{"compound": "Bi2LaGaO6", "space_group": "R3", "method": "DFT-HSE06", "calculated minimum vertical band gap [eV]": 4.218, "median optical transition energy E_med [eV]": 8.033}
{"compound": "Hf3MnPd12", "space_group": "P4/mmm", "system": "shear strain of +1.5% between the [001] and [110] directions", "method": "MACE-MPA-0 (machine-learned potential)", "strain energy Es [meV per atom]": 1.165, "shearing stress (τ) [GPa]": 1.552}
{"compound": "Pb3In4O9", "space_group": "R32", "method": "SevenNet-l3i5 (machine-learned potential)", "E_f [eV atom⁻¹]": -1.3}
{"compound": "ordered Hf0.5Zr0.5TiAs", "space_group": "Cmcm", "method": "DFT-r2SCAN", "density ρ [g/cm³]": 8.165, "mean nearest-neighbour (NN) spacing [Å]": 2.704, "unit-cell edge length a [Å]": 5.328, "unit-cell parameter b [Å]": 14.77, "cell length c [Å]": 5.328}
{"compound": "ordered Sn0.1Si0.4Ge0.5", "space_group": "Imm2", "system": "shear strain of +2.25% between the [100] and [001] directions", "method": "DFT-r2SCAN", "calculated minimum vertical band gap [eV]": 0.437}
{"compound": "CoPtNiSi6", "space_group": "P3m1", "method": "DFT-HSE06", "N(E) within ~0.2 eV of EF [states/eV per atom]": 0.124}
{"compound": "C4H6N6O3", "space_group": "C2/c", "system": "+1.2% biaxial strain parallel to (001)", "method": "HSE06+D3", "longest O–neighbour distance in the first coordination sphere [Å]": 1.352}
{"compound": "SrCuV2F11", "space_group": "I4/m", "method": "DFT-r2SCAN", "largest on-site spin moment [μ_B]": 1.250}
{"compound": "trimanganese silicide (Mn3Si)", "space_group": "Fm-3m", "method": "DFT-r2SCAN", "N(E) within ~0.2 eV of EF [states/eV per atom]": 0.594, "mean Fermi speed [10⁵ m/s]": 2.649, "spin polarization near the Fermi level [%]": 55.17, "G_Hill [GPa]": 59.57, "Young's modulus (Voigt–Reuss–Hill average) [GPa]": 157.9, "elastic constant C11 [GPa]": 165.4}
{"compound": "Sc6WO12", "space_group": "R-3", "method": "DFT-r2SCAN", "remark": "doubtful", "average electron effective mass [m0]": 4.66}
{"compound": "PbZrSe3", "space_group": "Pnma", "method": "HSE03", "calculated minimum vertical band gap [eV]": 1.399}
{"compound": "C9H5N", "space_group": "P-1", "system": "at 2 GPa", "method": "r2SCAN+D3(BJ)", "calculated energy gap [eV]": 3.0}
{"compound": "Mn6GaSn", "space_group": "P4/mmm", "method": "DFT-PBEsol", "remark": "not the ground state; doubtful", "E_f [eV atom⁻¹]": 0.1}
{"compound": "As2STe2", "space_group": "P2/m", "method": "r2SCAN+D4", "average volume per atom [A^3/atom]": 26}
{"compound": "LuAgMo2O8", "space_group": "P-3m1", "method": "r2SCAN+rVV10", "remark": "doubtful", "average electron effective mass [m0]": 2.20}
{"compound": "Ru3Ni", "space_group": "P4/mmm", "method": "DFT-PBEsol", "N(E) within ~0.2 eV of EF [states/eV per atom]": 1.345, "mean Fermi speed [10⁵ m/s]": 3.853}
{"compound": "AgSn2Sb", "space_group": "Imma", "method": "PET-MAD-S 1.6 (machine-learned potential)", "average volume per atom [A^3/atom]": 26}
{"compound": "HfNbCGe", "space_group": "P-3m1", "system": "-1.2% biaxial strain parallel to (11-20)", "method": "DFT-PBEsol", "N(E) within ~0.2 eV of EF [states/eV per atom]": 0.365, "strain energy Es [meV per atom]": 4.603, "average in-plane stress (tensile positive) [GPa]": -4.024}
{"compound": "BaCu4Se3", "space_group": "Cmcm", "system": "+3% biaxial strain in the (100) plane", "method": "DFT-r2SCAN", "longest Cu–neighbour distance in the first coordination sphere [Å]": 3.021, "perpendicular strain ε⊥ along the (100) normal [%]": -1.935}
{"compound": "ordered Hf0.5Ti0.5NiSi", "space_group": "R3m", "system": "-0.5% biaxial strain parallel to (0001)", "method": "MACE-MPA-0+D3(BJ) (machine-learned potential)", "average volume per atom [A^3/atom]": 15}
{"compound": "PdAgZnGa", "space_group": "F-43m", "method": "PET-OMat-S (machine-learned potential)", "average volume per atom [A^3/atom]": 16}
{"compound": "ordered In0.8Ga0.2Sb0.4As0.6", "space_group": "Cm", "system": "+0.5% biaxial strain parallel to (100)", "method": "DFT-r2SCAN", "strain energy Es [meV per atom]": 0.472, "average in-plane stress (tensile positive) [GPa]": 0.529}
{"compound": "Co2Au2CuSb", "space_group": "P-6m2", "method": "DFT-PBEsol", "remark": "doubtful", "density ρ [g/cm³]": 13.13, "cell length c [Å]": 5.549}
{"compound": "ordered ZrSiTe0.5Se0.25S0.25", "space_group": "Aem2", "method": "DFT-PBEsol", "density ρ [g/cm³]": 6.047, "mean nearest-neighbour (NN) spacing [Å]": 2.676, "unit-cell edge length a [Å]": 7.223, "unit-cell parameter b [Å]": 7.207, "cell length c [Å]": 17.80}